Computed values

| Compound | Symmetry | Method | Mean density of states in a window of roughly ±0.4 eV centred on EF [states/eV per atom] |
|---|---|---|---|
| intermetallic Ba2MgGa3Al4 | P-4m2 | DFT-r2SCAN | 0.254 |